DFT results

orthorhombic OsP4 [No. 20] | OFR2 | hole eff. mass (directional harmonic avg.) 0.379 m_0
Heusler AlNi2Mn | PBEsol | minimum optical phonon frequency ω_min at the Γ point (imaginary modes negative) 171.8 cm⁻¹
tetragonal Ti2NiTa [No. 123] | r²SCAN | ΔEf -0.17 eV per atom
tetragonal InWTi2 [No. 123], under uniaxial strain of +3% in the [110] direction | PET-OMat-S (machine-learned potential) | V/N 18.0 Å³/atom